First-principles data

r2SCAN gives a tantalum interstitial defect (Taᵢ) in α-aluminum fluoride a Bader charge of the Ta atom (defect charge +5) of 3.34 e, a Bader charge of the Ta atom (defect charge +4) of 2.84 e, a Bader charge of the Ta atom (defect charge +2) of 1.65 e, a Bader charge of the Ta atom (defect charge +1) of 1.08 e, a Bader charge of the Ta atom (defect charge 0) of 0.51 e and a Bader charge of the Ta atom (defect charge -1) of -0.06 e.

scalar-relativistic r2SCAN gives a single gas-phase pair of neutral He and Mo atoms (spin treatment: unrestricted, state: lowest found) a net number of unpaired spins (0.3 Å apart) of 4, a net number of unpaired spins (0.35 Å apart) of 4, a net number of unpaired spins (0.4 Å apart) of 4, a net number of unpaired spins (0.45 Å apart) of 2, a net number of unpaired spins (0.5 Å apart) of 2 and a net number of unpaired spins (0.6 Å apart) of 2.

r2SCAN+rVV10 predicts that C on Ge's site in Ge4Se3S (P-1) (an ordered alloy, on the 2i site with 3 Se neighbours at a mean 2.55 Å) has a Bader charge of the C atom (defect charge +2) of -0.62 e, a Bader charge of the C atom (defect charge +1) of -0.59 e and a Bader charge of the C atom (defect charge 0) of -0.49 e.

RPBE//rev-vdW-DF2 predicts that the reaction CH3C(O)2CHC(CH)O* → CH3C(O)2CHC(C)O* + H* on Mo(110) has an activation barrier from the adsorbed reactant of 1.00 eV.

HSE06 ΔSCF on r2SCAN geometries predicts that a fluorine interstitial defect paired with fluorine replacing oxygen (Fᵢ–F_O) in InGaZnO₄ (IGZO) (#10) (Ga and Zn ordered in rows, charge 0, on the O site with 2 Ga at 1.89 to 1.90 Å and 2 Zn at 1.99 to 2.34 Å, atom: Ga with 4 O at 1.89 to 2.11 Å and 2 F at 1.90 to 1.98 Å, 1.9 Å from the defect) (remark: such values missed their lab check, which had only other elements) has a core-level Ga 2p binding-energy shift (relative to the perfect crystal) of -0.01 eV.

r2SCAN+rVV10 predicts that monoclinic (P21/c) HfO2 with Se on 6.25% of the anion sites (variable-cell relaxation to zero stress, Hf₃₂O₆₀Se₄ supercell) has a mean Bader charge of Hf of 2.68 e, a mean Bader charge of O of -1.36 e and a mean Bader charge of Se of -1.12 e.

r2SCAN on r2SCAN+rVV10 geometries predicts that As-doped 2H-WSe₂ (P63/mmc, 6.25% of Se sites substituted, 2.0×10²¹ cm⁻³) (layered bulk, neutral dopants in a periodic supercell, undoped r2SCAN+rVV10 lattice parameters, without SOC) (remark: not checked against measurements; the sampled k-points may miss some valleys) has a Fermi level below the valence band edge (undoped host with as many holes in jellium) of 0.461 eV.

harmonic transition-state theory on optB88-vdW//rev-vdW-DF2 gives the reaction Ni(CH2CHCH2)(Cp)* + H* → Ni(CH2CHCH2)* + CpH* on Ni(111) (remark: the same calculation in rev-vdW-DF2 missed its lab check on barriers; the path may rise further; a lower path, on which other bonds change too, may exist; only an estimate, as no saddle converged) a log10 of the forward rate constant in s⁻¹ (200 °C, per site at unit coverages) of 7.3, a log10 of the forward rate constant in s⁻¹ (300 °C, per site at unit coverages) of 8.1, a log10 of the forward rate constant in s⁻¹ (400 °C, per site at unit coverages) of 8.7 and a log10 of the backward rate constant in s⁻¹ (300 °C, per site at unit coverages) of 0.6.

rev-vdW-DF2//r2SCAN+rVV10 predicts that the reaction BCl3 → BCl2* + Cl* on H-passivated Si(100)-2×1 with each dimer atom bonded to one H (simulation cell cross-section 1.18 nm²) (remark: not checked against measurements) has a reaction energy (from the separated reactants to the adsorbed products, with the surface annealed) of -0.17 eV.

rev-vdW-DF2 gives Al(CH₃)* on Ru(0001) (cell cross-section 1.02 nm^2) (remark: not checked against measurements; lies above a mixture of thinner and denser layers in rev-vdW-DF2) a mean formation energy per adsorbate (2.9 per nm², against Al(s), CH4(g) and H2(g)) of -1.16 eV and a mean formation energy per adsorbate (3.9 per nm², against Al(s), CH4(g) and H2(g)) of -1.23 eV.

optB86b-vdW predicts that parallel-stacked bilayer MoS₂ at the midpoint of the sliding path from AbA BcB to AbA CaC (layers pressed together at 4 GPa, registry given from bottom to top, anions as capital letters) (remark: not checked against measurements; sensitive to the choice of valence shells) has an energy (enthalpy) relative to AbA BcB stacking of 38.54 meV per unit cell and an interlayer spacing between the facing atomic planes of 2.810 Å.

r2SCAN predicts that RuAl6 (Cmcm) (r2SCAN structure, axes b < a < c) has a mean Fermi velocity of 5.69 ×10⁵ m/s.

r2SCAN gives ruthenium diffusing interstitially in TiB₂ (titanium diboride) (#191) a Bader charge of Ru (at the transition state) of -0.57 e, a magnetic moment of Ru (at the transition state) of 0.0 μB, a relaxation volume (at the transition state) of 23.7 Å³, a shortest Ru-Ti distance (at the transition state) of 1.93 Å and a shortest Ru-B distance (at the transition state) of 2.07 Å.

LAK on r2SCAN geometries gives an O atom (bonded to 2 In, 1 Ga and 1 Zn; 3.93 Å from the defect) at interstitial H (charge -1; as a hydroxyl; nearest metals Ga at 2.4 Å, In at 2.5 Å, Ga at 2.8 Å, Ga at 2.9 Å and In at 3.0 Å) in amorphous In-Ga-Zn oxide (In:Ga:Zn = 1:2:1) (remark: such values missed their lab check; a learned potential made the glass; it may ionize in a larger cell; metals trap two of the electrons, and in HSE06 such forms are almost never as stable as charge +1; includes a lasting rearrangement of the glass) a quadrupole coupling C_Q of ¹⁷O of 3.31 MHz.

r2SCAN predicts that a Zn atom (bonded to 5 O at 1.95 to 2.31 Å) in a-InGaZnO (In:Ga:Zn = 2:1:2) (pristine structure from quench run 2) (remark: such values missed their lab check; a learned potential made the glass) has a quadrupole coupling C_Q of ⁶⁷Zn of -19.9 MHz and a field-gradient asymmetry η of 0.34.

CCSD(T)//ωB97X-D3(BJ) gives gaseous B(CO) (name: carbonylboron) (remark: not checked against measurements) a vertical ionization energy of 9.76 eV, an adiabatic ionization energy of 8.23 eV, a vertical electron affinity of 1.61 eV, an adiabatic electron affinity of 1.78 eV and an anion vertical detachment energy of 1.82 eV.

binary-encounter-Bethe (BEB) theory on Hartree-Fock orbitals with an ωB97M-V threshold gives gaseous GeO(OH)2 (name: dihydroxooxogermanium) (remark: not checked against measurements) a total electron-impact ionization cross section at 12 eV of 0.223 Å², a total electron-impact ionization cross section at 15 eV of 0.768 Å², a total electron-impact ionization cross section at 20 eV of 2.14 Å², a total electron-impact ionization cross section at 30 eV of 4.54 Å², a total electron-impact ionization cross section at 50 eV of 6.84 Å² and a total electron-impact ionization cross section at 70 eV of 7.61 Å².

r2SCAN gives a free-standing 0.56 nm diameter [111] nanowire of Ag (Fm-3m) (10 atoms per repeat) (remark: not checked against measurements; partly reconstructed from the ideal cut) an excess energy over the bulk crystal (0 K) of 0.865 eV/atom and an excess energy per nominal surface area (0 K) of 1.12 J/m².

r2SCAN+rVV10 gives one W atom on free-standing monolayer 1H-MoTe2 with one Te vacancy in the upper face (where it lands from above, in a periodic sheet of 62 atoms) a highest filled level relative to the vacuum (on the atom's side) of -4.78 eV and a lowest empty level relative to the vacuum (on the atom's side) of -4.20 eV.

rev-vdW-DF2 gives the surface reaction CH₃C* → CH₂C* + H* on the Si-terminated IrSi(011) surface (axes b < a < c) (remark: not checked against measurements) a reaction energy (each species adsorbed separately) of -0.02 eV.

binary-encounter-Bethe (BEB) theory on Hartree-Fock orbitals with an ωB97M-V threshold gives gaseous ZrI (name: zirconium monoiodide) (remark: not checked against measurements; Hartree-Fock's electronic state may differ from DFT's; a ground state's spin is unsure) a total electron-impact ionization cross section at 50 eV of 12.0 Å², a total electron-impact ionization cross section at 70 eV of 11.5 Å², a total electron-impact ionization cross section at 100 eV of 10.4 Å², a total electron-impact ionization cross section at 200 eV of 7.55 Å², a total electron-impact ionization cross section at 500 eV of 4.16 Å² and a total electron-impact ionization cross section at 1000 eV of 2.46 Å².

ωB97X-D3(BJ) gives the reaction ScCl₃(g) + SiH₄(g) → Sc(SiH₃)Cl₂(g) + HCl(g) a Sc-Si distance (new bond in the first product) of 2.68 Å, a Sc-Si Mayer bond order (new bond in the first product) of 0.94, a Hirshfeld charge on the Sc in the first product of 0.65 e, a H-Cl distance (new bond in the second product) of 1.28 Å and a H-Cl Mayer bond order (new bond in the second product) of 0.99.

transition-state theory on r2SCAN+rVV10 predicts that the reaction O-H* + Mo(PhEt)2 → O-Mo(PhEt)(PhEt·H)* (Mo(PhEt)2 = bis(ethylbenzene)molybdenum) at a full inhibitor layer of trimethoxy(propyl)silane (bound by Si(nPr)(OMe)3 + H* → SiC5H13O2* + CH4O; 2.8 per nm²) on amorphous SiO2 with 4.1 OH per nm² (1.45 nm² cell, gas at 10 Pa) (remark: not checked against measurements; an unconfirmed saddle; one patch of a glass that a learned potential made; the slab has a lower form; with estimated vibrations) has a log10 of the prefactor of the reaction from the adsorbed state in s⁻¹ (250 °C) of 12.7 and a log10 of the rate constant of the reaction from the adsorbed state in s⁻¹ (250 °C) of -26.5.

HISS gives an aluminum vacancy defect paired with yttrium replacing aluminum (Vac_Al–Y_Al) in wurtzite aluminum nitride (spin magnetic moments of 2 and 1 μB in charge states -1 and -2, respectively, metastable in charge state -2) (remark: such barriers missed their lab check, and real ones can be far lower) a Marcus capture barrier (electron capture at charge -1) of 2.13 eV and a Marcus capture barrier (hole capture at charge -2) of 1.08 eV.

r2SCAN-D4//ωB97X-D3(BJ) predicts that the dissociative attachment of a free electron to Zn(GeH₃)Cl (gas phase, products Zn(GeH₃)⁻ and Cl) (remark: not checked against measurements) has a thermochemical threshold energy at 0 K of 3.10 eV.

ωB97X-D3(BJ) predicts that gaseous MnO2Cl⁻ (quartet, anion of: chlorodioxomanganese) (remark: a ground state's spin is unsure) has a harmonic wavenumber (mode 1 of 6 in ascending order) of 166 cm-1, a harmonic wavenumber (mode 2 of 6 in ascending order) of 173 cm-1, a harmonic wavenumber (mode 3 of 6 in ascending order) of 279 cm-1, a harmonic wavenumber (mode 4 of 6 in ascending order) of 401 cm-1, a harmonic wavenumber (mode 5 of 6 in ascending order) of 965 cm-1 and a harmonic wavenumber (mode 6 of 6 in ascending order) of 980 cm-1.

PBE0-D3(BJ)/SMD//B3LYP-D4 gives the wet-etch step in which aqueous HF₂⁻ breaks the Si-Ge bond of the SiGe cluster model SiH₂(GeH₃)-GeH₃ (3 added explicit waters, c(etchant) = 1 mol/L, associative path instead of the lowest path located) (remark: this method missed its lab check; rough, as a constrained structure stands in for a saddle; ωB97M-V's barriers for Ge and SiGe are far above those from measured etch rates) a Gibbs energy barrier at 25 °C (largest rise from the reactants or any minimum reached first) of 95.1 kJ/mol.

TASK gives H_i near the interface of Al₀.₂₅Ga₀.₇₅N grown pseudomorphically on GaN(0001) (5.0 Å into the Al0.25Ga0.75N from interface 1, the Ga face, (0001), of GaN against Al0.25Ga0.75N, bonded to 1 N at charge +1, bonded to 1 Al + 2 Ga at charge -1) (remark: one site in one model; the same calculation in HSE06 missed its lab check) a transition level above valence band of GaN (+1/-1) of 2.34 eV.

rev-vdW-DF2//r2SCAN+rVV10 gives acetone adsorbed on amorphous Al2O3 with 7.2 OH per nm² (1.11 nm² cell) (remark: not checked against measurements; includes a surface proton's move; one patch of a glass that a learned potential made; the slab has a lower form) a molecular adsorption energy (negative if bound) of -1.03 eV.

RPBE on rescaled r2SCAN geometries gives an unsupported 1.2-nm-thick nanosheet with (100) faces, made of Al (aluminum) (#225) (6 monolayers) (remark: this method missed its lab check on elements' work functions) a work function of 4.18 eV.

PBEsol (partly with r2SCAN force constants) + T-matrix and Boltzmann transport predicts that zinc replacing carbon (Zn_C) in 3C-silicon carbide (charge state +1, 3 unpaired electrons, free-carrier scattering neglected, defect concentration 1 × 10²⁰ cm⁻³) (remark: the same calculation in r2SCAN missed its lab check on dopants that give free carriers; the defect's scattering is probably a little low; leaves out scattering by the defect's spin or reorientation; from a small supercell, whose images affect the defect strongly) has a mean phonon-defect scattering rate from the force-constant change alone (2 THz) of 0.25 ns⁻¹, a mean phonon-defect scattering rate from the force-constant change alone (3 THz) of 1.5 ns⁻¹, a mean phonon-defect scattering rate from the force-constant change alone (4 THz) of 7.5 ns⁻¹, a mean phonon-defect scattering rate from the force-constant change alone (6 THz) of 250 ns⁻¹, a mean phonon-defect scattering rate from the force-constant change alone (8 THz) of 140 ns⁻¹ and a mean phonon-defect scattering rate from the force-constant change alone (12 THz) of 110 ns⁻¹.

optB86b-vdW on r2SCAN geometries gives titanium replacing aluminum (Ti_Al) in NiAl (nickel monoaluminide) (#221) (remark: not checked against measurements) a solution energy (against bulk Ti and bulk Al) of 0.36 eV.